Computed values

rev-vdW-DF2 run on B in place of one Si atom in the top plane of the Si-terminated NiSi2(111) surface finished: height of B above the clean surface's top atoms = -0.57 Å, displacement of B from the lattice site = 0.57 Å, distance from B to the nearest Ni = 2.16 Å, distance from B to the nearest Si = 2.35 Å, Bader charge of B = -0.27 e, largest displacement of a host atom = 0.07 Å
rev-vdW-DF2 run on substitutional B impurity at a lattice site 3.7 Å beneath the (110) surface of Cu (remark: a whole plane shifted sideways, so it may depend on the slab's size) finished: height of B above the clean surface's top atoms = -4.17 Å, displacement of B from the lattice site = 0.51 Å, distance from B to the nearest Cu = 2.16 Å, Bader charge of B = -0.25 e, largest displacement of a host atom = 0.50 Å
rev-vdW-DF2 run on B in place of one Si atom 4.1 Å below the Si-terminated NbSi2(10-12) surface finished: height of B above the clean surface's top atoms = -4.13 Å, displacement of B from the lattice site = 0.00 Å, distance from B to the nearest Si = 2.43 Å, distance from B to the nearest Nb = 2.45 Å, Bader charge of B = -0.72 e, largest displacement of a host atom = 0.14 Å
rev-vdW-DF2 run on substitutional B on the Ni site 3.8 Å below the Ni-terminated δ-Ni₂Si(100) surface, B relaxes to an off-site position, axes chosen so that b < a < c finished: height of B above the clean surface's top atoms = -1.93 Å, displacement of B from the lattice site = 1.85 Å, distance from B to the nearest Ni = 2.05 Å, distance from B to the nearest Si = 2.26 Å, Bader charge of B = -0.23 e, largest displacement of a host atom = 0.85 Å
rev-vdW-DF2 run on B in place of one Si atom in the top plane of the Si/Ti-terminated TiSi(210) surface, axes b < c < a finished: height of B above the clean surface's top atoms = -0.39 Å, displacement of B from the lattice site = 0.40 Å, distance from B to the nearest Si = 2.10 Å, distance from B to the nearest Ti = 2.28 Å, Bader charge of B = -1.49 e, largest displacement of a host atom = 0.23 Å
rev-vdW-DF2 run on B in place of one Si atom 5.4 Å below the Si-terminated C49-TiSi2(021) surface, axes a < c < b (remark: the real surface would probably be partly covered by its own adatoms) finished: height of B above the clean surface's top atoms = -5.35 Å, displacement of B from the lattice site = 0.29 Å, distance from B to the nearest Si = 2.07 Å, Bader charge of B = -1.37 e, largest displacement of a host atom = 0.21 Å
rev-vdW-DF2 run on Al-terminated RuAl(100) with subsurface interstitial B, 1.4 × 10¹⁴ B atoms/cm², most stable position in the 2.15–4.3 Å depth range finished: height of B above the clean surface's top atoms = -4.22 Å, distance from B to the nearest Al = 1.96 Å, distance from B to the nearest Ru = 2.06 Å, Bader charge of B = -0.98 e
rev-vdW-DF2 run on interstitial B atom beneath the Ta(110) surface, 1.6 × 10¹⁴ B atoms/cm², most stable position in the 2.15–4.3 Å depth range finished: height of B above the clean surface's top atoms = -3.37 Å, distance from B to the nearest Ta = 2.11 Å, Bader charge of B = -1.49 e
rev-vdW-DF2 run on TS for B penetration into the Al/Sc-terminated Al₃Sc(111) surface, B coverage 1.1 atoms/nm², between the most stable subsurface sites at depths of up to 2.15 Å and 2.15–4.3 Å finished: height of B above the clean surface's top atoms = -2.14 Å, distance from B to the nearest Al = 1.98 Å, distance from B to the nearest Sc = 2.25 Å, Bader charge of B = -2.40 e
rev-vdW-DF2 run on B in place of one Sc atom in the top plane of the Sc-terminated ScSi(010) surface, axes c < a < b, B relaxes off the site finished: height of B above the clean surface's top atoms = -0.73 Å, displacement of B from the lattice site = 1.47 Å, distance from B to the nearest Si = 1.97 Å, Bader charge of B = -1.68 e, largest displacement of a host atom = 0.45 Å
rev-vdW-DF2 run on B adsorbed on Ru(0001), B coverage 1.7 atoms/nm², lowest-energy site finished: height of B above the clean surface's top atoms = 1.22 Å, distance from B to the nearest Ru = 2.02 Å, Bader charge of B = 0.08 e
rev-vdW-DF2 run on B_Ni in FM Ni(100) (site depth 1.7 Å) finished: height of B above the clean surface's top atoms = -1.83 Å, displacement of B from the lattice site = 0.54 Å, distance from B to the nearest Ni = 2.06 Å, Bader charge of B = -0.01 e, change in the slab's magnetic moment = -2.7 μB, largest displacement of a host atom = 0.58 Å
rev-vdW-DF2 run on B in place of one Mo atom 0.7 Å below the stepped Mo(321) surface finished: height of B above the clean surface's top atoms = -1.25 Å, displacement of B from the lattice site = 0.66 Å, distance from B to the nearest Mo = 2.30 Å, Bader charge of B = -0.76 e, largest displacement of a host atom = 0.09 Å
rev-vdW-DF2 run on B_Mo defect 1.7 Å beneath the Si-terminated hexagonal MoSi₂(101̄1) surface, B moves off-site on relaxation finished: height of B above the clean surface's top atoms = -0.14 Å, displacement of B from the lattice site = 2.05 Å, distance from B to the nearest Si = 1.99 Å, Bader charge of B = -1.46 e, largest displacement of a host atom = 0.61 Å
rev-vdW-DF2 run on single B-for-Ni substitution 0.2 Å under the mixed Al–Ni termination of NiAl(110) finished: height of B above the clean surface's top atoms = -0.36 Å, displacement of B from the lattice site = 0.75 Å, distance from B to the nearest Ni = 2.13 Å, distance from B to the nearest Al = 2.18 Å, Bader charge of B = -1.57 e, largest displacement of a host atom = 0.40 Å
rev-vdW-DF2 run on B in place of one Si atom 1.9 Å below the Si-terminated TaSi2(10-12) surface, B relaxes off the site finished: height of B above the clean surface's top atoms = -1.04 Å, displacement of B from the lattice site = 0.87 Å, distance from B to the nearest Si = 2.05 Å, distance from B to the nearest Ta = 2.33 Å, Bader charge of B = -1.21 e, largest displacement of a host atom = 0.09 Å
rev-vdW-DF2 run on CoAl(110) slab with one B atom substituted at the Al site 2.1 Å below its Al/Co-terminated surface finished: height of B above the clean surface's top atoms = -2.24 Å, displacement of B from the lattice site = 0.12 Å, distance from B to the nearest Co = 2.13 Å, Bader charge of B = -0.24 e, largest displacement of a host atom = 0.36 Å
rev-vdW-DF2 run on substitutional B on the Ta site 3.3 Å below the N-terminated ε-TaN(101̄1) surface, B moves off-site on relaxation finished: height of B above the clean surface's top atoms = -3.10 Å, displacement of B from the lattice site = 0.88 Å, distance from B to the nearest N = 1.56 Å, Bader charge of B = 0.99 e, largest displacement of a host atom = 0.41 Å
rev-vdW-DF2 run on B filling a single Rh vacancy 0.8 Å beneath the MnP-type RhSi(011) surface with Si termination, B relaxes to an off-site position, axes chosen so that b < a < c finished: height of B above the clean surface's top atoms = -1.89 Å, displacement of B from the lattice site = 1.43 Å, distance from B to the nearest Si = 2.05 Å, distance from B to the nearest Rh = 2.15 Å, Bader charge of B = -0.45 e, largest displacement of a host atom = 0.23 Å
rev-vdW-DF2 run on subsurface interstitial B under the Co/Si-terminated CoSi(100) surface, 1.3 B atoms/nm², most stable site 2.15 to 4.3 Å deep (remark: metastable, as a structure with a displaced host atom lies lower) finished: height of B above the clean surface's top atoms = -3.43 Å, distance from B to the nearest Si = 1.97 Å, distance from B to the nearest Co = 1.99 Å, Bader charge of B = -1.19 e
rev-vdW-DF2 run on interstitial B atom beneath the Pt(111) surface, 2.1 × 10¹⁴ B atoms/cm², most stable position in the 2.15–4.3 Å depth range finished: height of B above the clean surface's top atoms = -3.35 Å, distance from B to the nearest Pt = 2.08 Å, Bader charge of B = 0.64 e
rev-vdW-DF2 run on substitutional B impurity at a lattice site 2.2 Å beneath the (0001) surface of Ti (remark: magnetic, but relaxed without spin) finished: height of B above the clean surface's top atoms = -2.57 Å, displacement of B from the lattice site = 0.51 Å, distance from B to the nearest Ti = 2.36 Å, Bader charge of B = -1.75 e, largest displacement of a host atom = 0.95 Å
rev-vdW-DF2 run on B substituting for one Al atom at a depth of 2.3 Å in Al-terminated θ-CuAl₂(001), B moves off-site on relaxation (remark: metastable, as a structure with a displaced host atom lies lower) finished: height of B above the clean surface's top atoms = -0.91 Å, displacement of B from the lattice site = 1.43 Å, distance from B to the nearest Al = 2.17 Å, distance from B to the nearest Cu = 2.20 Å, Bader charge of B = -1.87 e, largest displacement of a host atom = 0.40 Å
rev-vdW-DF2 run on B_Co in FM Co(0001) (site depth 1.9 Å) finished: height of B above the clean surface's top atoms = -2.01 Å, displacement of B from the lattice site = 0.06 Å, distance from B to the nearest Co = 2.34 Å, Bader charge of B = -0.31 e, change in the slab's magnetic moment = -2.9 μB, largest displacement of a host atom = 0.13 Å
rev-vdW-DF2 run on B in place of one Pt atom 4.0 Å below the Si-terminated PtSi(011) surface, axes b < a < c, B relaxes off the site finished: height of B above the clean surface's top atoms = -4.12 Å, displacement of B from the lattice site = 0.90 Å, distance from B to the nearest Si = 2.00 Å, distance from B to the nearest Pt = 2.23 Å, Bader charge of B = -1.48 e, largest displacement of a host atom = 0.68 Å
rev-vdW-DF2 run on B in place of one W atom 3.1 Å below the Si-terminated tetragonal WSi2(112) surface, B relaxes off the site (remark: a host atom moved far off its site; metastable, as the impurity lies lower away from the site) finished: height of B above the clean surface's top atoms = -3.79 Å, displacement of B from the lattice site = 0.89 Å, distance from B to the nearest Si = 2.01 Å, distance from B to the nearest W = 2.42 Å, Bader charge of B = -1.22 e, largest displacement of a host atom = 1.36 Å
rev-vdW-DF2 run on single B-for-Rh substitution 4.3 Å under the mixed Al–Rh termination of RhAl(110) finished: height of B above the clean surface's top atoms = -3.69 Å, displacement of B from the lattice site = 0.80 Å, distance from B to the nearest Al = 2.17 Å, distance from B to the nearest Rh = 2.45 Å, Bader charge of B = -1.00 e, largest displacement of a host atom = 0.35 Å